Compound, Symmetry, System, Method, Remark, Result
ordered Sn0.1Ge0.3Si0.6, R3m, -, HSE06, -, ΔE_f 0.07 eV per atom
TiSiC2, P-4m2, +2% uniaxial strain along [001], PBEsol, without LO-TO splitting, highest phonon wavenumber at q = 0 (without LO–TO splitting) 810 cm-1
CuGeP2, I-42d, +2% equibiaxial strain in (001), PET-OMat-S (machine-learned potential), -, E_strain 3.921 meV atom⁻¹; mean biaxial stress (tension positive) 1.655 GPa
Zr3GeO8, Pmmm, -, rigid-ion Morse (force field), -, lowest q = 0 optical phonon frequency ν_opt (minus sign if imaginary) -28.48 cm-1
MgHfCoGa, F-43m, on the lattice of MgHfRhGa, HSE06, -, magnetization M 0.42 μB/atom
CsBrF2, R-3m, -0.75% equibiaxial strain in (0001), PBEsol, -, lowest q = 0 optical phonon frequency ν_opt (minus sign if imaginary) 69.09 cm-1; average high-frequency dielectric constant 2.776; isotropically averaged refractive index n(λ → ∞) 1.666; Δn (n_e − n_o) 0.225
LaAgNiZn, R3m, on the lattice of LaRhNiZn, PBEsol, -, basal-plane resistivity due to electron-phonon scattering at 300 K 17.79 μΩ-cm; 300 K lattice-scattering resistivity along c 48.15 μΩ-cm; electron-phonon coupling constant λ 0.448; electronic mean free path ℓ at 300 K 6.088 nm
Ta2VCN2, Cm, at the lattice parameters of Ta2NbCN2, LDA, -, DOS near E_F (about ±0.2 eV) 0.594 states/eV per atom